| Compound | Space group | Case | Method | Remark | Result |
|---|---|---|---|---|---|
| Ba2LaTaO6 | R-3 | electrons | HSE06+SOC | - | peak τ-scaled power factor σS²/τ at 300 K 29 ×10¹⁰ W/(m K² s); peak τ-scaled power factor σS²/τ at 600 K 62 ×10¹⁰ W/(m K² s); peak τ-scaled power factor σS²/τ at 900 K 91 ×10¹⁰ W/(m K² s) |
| Cu2B2SeS3 | C2 | electron carriers | r²SCAN+SOC | - | maximum PF/τ at 300 K with a Seebeck coefficient of at least 100 μV/K in magnitude 4.1 ×10¹⁰ W/(m K² s); maximum PF/τ at 600 K with a Seebeck coefficient of at least 100 μV/K in magnitude 23 ×10¹⁰ W/(m K² s) |
| r-boron nitride | R3m | electron carriers | r²SCAN+SOC | - | peak τ-scaled power factor σS²/τ at 300 K 18 ×10¹⁰ W/(m K² s); peak τ-scaled power factor σS²/τ at 600 K 51 ×10¹⁰ W/(m K² s); peak τ-scaled power factor σS²/τ at 900 K 97 ×10¹⁰ W/(m K² s) |
| SnZrF6 | Fm-3m | hole transport | r²SCAN+SOC | - | peak τ-scaled power factor σS²/τ at 300 K 14 ×10¹⁰ W/(m K² s); peak τ-scaled power factor σS²/τ at 600 K 35 ×10¹⁰ W/(m K² s); peak τ-scaled power factor σS²/τ at 900 K 48 ×10¹⁰ W/(m K² s) |
| InAuTe2 | I-42m | electron carriers | HSE06+SOC | - | maximum PF/τ at 300 K with a Seebeck coefficient of at least 100 μV/K in magnitude 2.5 ×10¹⁰ W/(m K² s); maximum PF/τ at 600 K with a Seebeck coefficient of at least 100 μV/K in magnitude 18 ×10¹⁰ W/(m K² s) |
| AlScSe3 | Ama2 | electron carriers | r²SCAN+SOC | - | maximum PF/τ at 300 K with a Seebeck coefficient of at least 100 μV/K in magnitude 12 ×10¹⁰ W/(m K² s) |
| BaGe2S5 | Fd-3m | electron carriers | HSE06+SOC | - | peak τ-scaled power factor σS²/τ at 300 K 12 ×10¹⁰ W/(m K² s); peak τ-scaled power factor σS²/τ at 600 K 18 ×10¹⁰ W/(m K² s); peak τ-scaled power factor σS²/τ at 900 K 26 ×10¹⁰ W/(m K² s) |
| Rh2NbYSb2 | Pmn21 | electron carriers | r²SCAN+SOC | The undoped crystal's own electrons and holes change the coefficient by 10 μV/K or more up to 10¹⁸ per cm³ at 600 K and up to 10¹⁹ at 900 K, and the second set's often at heavier doping and lower temperature too. Those values hang on the gap, and on giving electrons and holes the same relaxation time. HSE06 gives these bands a gap of 1.07 eV | peak τ-scaled power factor σS²/τ at 300 K 7.7 ×10¹⁰ W/(m K² s); peak τ-scaled power factor σS²/τ at 600 K 19 ×10¹⁰ W/(m K² s); peak τ-scaled power factor σS²/τ at 900 K 30 ×10¹⁰ W/(m K² s) |